Formula & Space group & Case & Functional & Remark & Result & experiment \\
\hline
Ti4Ge2SnPb & P2/m & - & r²SCAN & doubtful & c-axis lattice parameter 7.261 Å & - \\
L10 AuCu & - & Lu_Au center, 1 in 16 & PBEsol & - & c-axis lattice parameter 3.458 Å; average bond length at the dopant site (12 nearest neighbors) 2.802 Å; ΔV_atom/V_atom 1.436 % & - \\
chalcopyrite MgGeP2 & - & Ag_Ge center, 25% Ag & r²SCAN & - & c-axis lattice parameter 10.97 Å; average bond length at the dopant site (4 nearest neighbors) 2.435 Å; ΔV_atom/V_atom 0.615 % & - \\
GeS2 & P42/nmc & Be_Ge center, 1 in 8 & r2SCAN+D3(BJ) & doubtful & c-axis lattice parameter 11.04 Å & - \\
ordered GaTe0.5Se0.5 & P-6m2 & - & rev-vdW-DF2 & doubtful & c-axis lattice parameter 16.37 Å & - \\
Li2CuAgO4 & Pmm2 & - & r²SCAN & doubtful & c-axis lattice parameter 5.746 Å & - \\
In6AsSb5 & P4mm & Pb_In center (next to 2 In and 8 Sb), 1 in 12 & r²SCAN & - & c-axis lattice parameter 10.57 Å; ΔV_atom/V_atom 0.394 % & - \\
Ag2HgI4 & P-42m & Cd_Hg center, 25% Cd & HSE06 & - & c-axis lattice parameter 6.379 Å; average bond length at the dopant site (4 nearest neighbors) 2.822 Å & - \\
YbHg2 & P6/mmm & - & r²SCAN & doubtful & c-axis lattice parameter 3.501 Å & - \\
α-TeO2 & P41212 & Br substituting for O, 1 in 16 & r²SCAN & - & c-axis lattice parameter 8.234 Å; average bond length at the dopant site (2 nearest neighbors) 2.841 Å; ΔV_atom/V_atom 12.57 % & - \\
keatite (SiO2) & P43212 & - & HSE06 & doubtful: the cell may not be fully relaxed & c-axis lattice parameter 9.041 Å & a = 7.456, c = 8.604 Å (keatite, tetragonal) \\
anti-ThCr2Si2-type La2BiO2 & - & Be_Bi center, 1 in 5 & r²SCAN & - & c-axis lattice parameter 13.92 Å; average bond length at the dopant site (20 nearest neighbors) 4.036 Å; ΔV_atom/V_atom -0.227 % & - \\
InGeTe3 & P-31m & Bi_Te center, 16.7% Bi & r2SCAN+D3(BJ) & - & c-axis lattice parameter 7.268 Å; average nearest-neighbor distance at the doped site 2.727 Å; ΔV_atom/V_atom -0.669 % & - \\
CsLiAg2Br4 & I222 & - & HSE06 & doubtful: two programs disagree under PBEsol & c-axis lattice parameter 9.256 Å & - \\
LiOH & P4/nmm & - & r2SCAN+D3(BJ) & doubtful & c-axis lattice parameter 4.115 Å & a = 3.549, c = 4.334 Å (tetragonal, single crystal, single-crystal neutron diffraction) \\
Cu2SiTe4 & P-42m & Sb_Cu center, 1 in 8 & r²SCAN & - & c-axis lattice parameter 5.578 Å; average bond length at the dopant site (4 nearest neighbors) 2.881 Å; ΔV_atom/V_atom 2.754 % & - \\
gamma-TiAl & P4/mmm & Co substituting for Al, 1 in 16 & r²SCAN & doubtful: the cells may be in different spin or electronic states, so their differences needn't come from the stated change & c-axis lattice parameter 4.056 Å; ΔV_atom/V_atom -0.752 % & - \\
YAuBi2 & P4/mmm & In_Bi center, 1 in 16 & r²SCAN & doubtful: the cells may differ in a second way, such as a distortion that only some of them made, so their differences needn't come from the stated change & c-axis lattice parameter 4.347 Å; ΔV_atom/V_atom 0.004 % & - \\
Sn2WMoS8 & P3m1 & Sb_S center (site 5 of 8), 1 in 32 & r2SCAN+D3(BJ) & doubtful & c-axis lattice parameter 24.45 Å & - \\
NaH3PNO3 & P63 & Cd substituting for Na, 1 in 6 & r²SCAN & doubtful & c-axis lattice parameter 6.109 Å & - \\
Ti5Se4 & I4/m & Pb_Ti center (7-fold site), 1 in 15 & r²SCAN & - & c-axis lattice parameter 3.554 Å; average bond length at the dopant site (7 nearest neighbors) 2.894 Å; ΔV_atom/V_atom 4.042 % & - \\
BaCu2InS4 & I-42m & Ga substituting for In, 1 in 4 & r²SCAN & doubtful: two programs disagree under PBEsol & c-axis lattice parameter 8.320 Å & - \\
PbAl2SnO6 & Amm2 & - & PBEsol & doubtful & c-axis lattice parameter 8.866 Å & - \\
CoIn2Te4 & C2 & - & PBEsol & doubtful & c-axis lattice parameter 6.020 Å & - \\
H4NI phase III & - & - & HSE06+D3 & doubtful: two programs disagree under rev-vdW-DF2 & c-axis lattice parameter 4.419 Å & a = 6.18, c = 4.37 Å (tetragonal (B25), low-temperature phase, below -42.5 °C) \\
Li3Ge & Immm & - & PBEsol & - & c-axis lattice parameter 6.214 Å; ρ_calc 2.603 g/cm^3 & - \\
CuRhGe & P-62m & Sn_Ge center (next to 6 Cu and 3 Rh), 1 in 9 & r²SCAN & doubtful: two programs disagree under PBEsol & c-axis lattice parameter 3.318 Å & - \\
Hf3NbAl2 & P-3m1 & W_Hf center (11-fold site), 1 in 18 & r²SCAN & doubtful & c-axis lattice parameter 5.800 Å & - \\
moncheite (PtTe2) & - & In_Pt center, 1 in 9 & r²SCAN & doubtful & c-axis lattice parameter 5.916 Å; ΔV_atom/V_atom 6.862 % & - \\
Pb3O4 & P42/mbc & Mn substituting for Pb (3-fold site), 1 in 12 & r²SCAN & - & c-axis lattice parameter 6.821 Å; average bond length at the dopant site (3 nearest neighbors) 1.861 Å; ΔV_atom/V_atom -3.231 % & - \\
CuBS2 & I-42d & Re_Cu center, 25% Re & r²SCAN & - & c-axis lattice parameter 8.854 Å; average bond length at the dopant site (4 nearest neighbors) 2.277 Å; ΔV_atom/V_atom 0.403 % & - \\
tetragonal scheelite BiVO4 & - & Hf_V center, 1 in 4 & r²SCAN & - & c-axis lattice parameter 11.41 Å; average bond length at the dopant site (4 nearest neighbors) 2.010 Å & - \\